Calculated properties

r2SCAN+rVV10 predicts that a free-standing (0001) film of 7 cation layers cut from wurtzite (P63mc) ZnO (2×2 cell, with 2 × (OH⁻ added on the positive face and H⁺ added on the negative face), doped with 1 In for Zn and 1 N for O per 36 Å² cell, dopants in the outermost cation layer at the polarization's positive face) (remark: not checked against measurements) has a layer-resolved mean bond-vector change on doping, cation layer 7 from the positive polar surface of 0.00 Å.

r2SCAN+rVV10 gives a free-standing (0001) film of 7 cation layers cut from wurtzite (P63mc) ZnO (2×2 cell, with 2 × (OH⁻ added on the positive face and H⁺ added on the negative face), doped with 1 Ga for Zn and 1 N for O per 36 Å² cell, dopants in the middle layers) (remark: not checked against measurements) a layer-resolved mean bond-vector change on doping, cation layer 7 from the positive polar surface of 0.01 Å.